DFT results

[HSE] sapphire (alumina), Mn_{Al} defect, total magnetic moment 3 μB for q = +1 and 4 μB for q = 0 (remark: such energies were too low in their lab check): vertical PL energy, conduction band electron captured by the defect at q = +1 = 3.91 eV, Franck-Condon photoionization energy for electron release from charge 0 = 6.83 eV, vertical photoluminescence energy for hole capture at charge 0 = 1.28 eV, vertical photoionization energy for hole emission from charge state +1 = 4.20 eV
[r²SCAN] anatase (titanium dioxide), Mn_{Ti} defect, total magnetic moment 3 μB for q = 0 and 4 μB for q = -1 (remark: the host also self-traps holes; such energies were too low in their lab check): vertical photoluminescence energy for hole capture at charge -1 = 1.24 eV